Simulation summary

Task: estimate the HISS result for V_O–H complex near the a-HfO₂/a-In₃GaZn₂O₈ interface (2.9 Å into the amorphous In3GaZn2O8 from interface 1) (remark: one site in one model; the glass itself may hold the carrier; the passivant doesn't stay bonded at the defect; includes a wider rearrangement of the stack; its depth differs with its charge; the same calculation in HSE06 missed its lab check).
Answer: (+3/+1) charge transition level above the VBM of amorphous In₃GaZn₂O₈ 2.92 eV

Task: estimate the TASK result for V_O–H complex near the a-Al₂O₃/a-In₃GaZn₂O₈ interface (5.2 Å into the amorphous Al2O3 from interface 1) (remark: one site in one model; the passivant doesn't stay bonded at the defect; includes a wider rearrangement of the stack; the same calculation in HSE06 missed its lab check).
Answer: (+3/+1) charge transition level above the VBM of amorphous In₃GaZn₂O₈ 1.83 eV